First-principles data

Within rev-vdW-DF2, NiCp(NO) adsorbed on Si-terminated NiSi2(111) precovered with 15.6 Ni per nm² (1.15 nm² cell) is found to have a longest intra-adsorbate Ni-C bond length of 2.06 Å, an internal Ni-N bond length of the adsorbate of 1.79 Å and an internal N-O bond length of the adsorbate of 1.19 Å.